{"formula": "monoclinic MgCuAgZn6", "sg": "Cm, monoclinic", "xc": "MS-PBEl", "remark": "doubtful: it includes the strain energy of another functional's geometry", "enthalpy of mixing ΔH_mix from the C2/m end members MgCu2Zn6 and MgAg2Zn6 [meV per atom]": 5.982}